(100)-oriented β-ZrF₄ surface, top Zr atom (originally bonded to 6 F) carrying 2 acnac (the surface has 2 F fewer; acnac = 4-iminopent-2-en-2-olate), cell area 1.54 nm²
functional: r²SCAN+rVV10
remark: a state may be metastable; crowded by its periodic images
atomic charge of Zr from Bader analysis: 2.81 e
total net charge on the ligands (Bader): -1.02 e
displacement of the Zr atom toward the vacuum: 0.15 Å
shortest Zr–surface bond length: 2.12 Å
number of surface bonds retained by the Zr atom: 5

glassy ZrF₄, top Zr atom (originally bonded to 6 F) carrying 4 H (the surface has 4 F fewer), cell area 1.39 nm²
functional: r²SCAN+rVV10
remark: one site of one small amorphous model
atomic charge of Zr from Bader analysis: 2.58 e
total net charge on the ligands (Bader): -2.10 e
displacement of the Zr atom toward the vacuum: -0.63 Å
shortest Zr–surface bond length: 2.11 Å
number of surface bonds retained by the Zr atom: 3

rutile (titanium dioxide), titanium-site zirconium
functional: DFT-r2SCAN
remark: this charge state isn't settled
Q_Bader(Zr), q = +2: 2.70 e